A Ni_i-Se_Si pair in diamond cubic silicon (Fd-3m) (charge +1, spin 1/2, about Cs symmetry, nucleus: Ni with 5 Si at 2.31 to 2.41 Å and 1 Se at 2.43 Å, part of the defect, 4.6 Å from the atom with the most spin) was studied in HSE06 (remark: transition-metal guests' couplings missed their lab check; probably depends on the cell's size), where its principal ⁶¹Ni hyperfine value (smallest in size) equals -151 MHz, its principal ⁶¹Ni hyperfine value (middle in size) equals -160 MHz, its principal ⁶¹Ni hyperfine value (largest in size) equals -163 MHz and its core-polarization part of the isotropic ⁶¹Ni hyperfine coupling equals 1.21 MHz.
Within HSE06, Ni on B's site in BN (F-43m) (charge +1, spin 1, about Cs symmetry, nucleus: Ni with 4 N at 1.77 Å, part of the defect and with the most spin) (remark: transition-metal guests' couplings missed their lab check; much of the isotropic part may be the PAW potential's error; the orbital term is left out, and may be large) is found to have a principal ⁶¹Ni hyperfine value (smallest in size) of 13.4 MHz, a principal ⁶¹Ni hyperfine value (middle in size) of 28.3 MHz, a principal ⁶¹Ni hyperfine value (largest in size) of 105 MHz and a core-polarization part of the isotropic ⁶¹Ni hyperfine coupling of 54.8 MHz.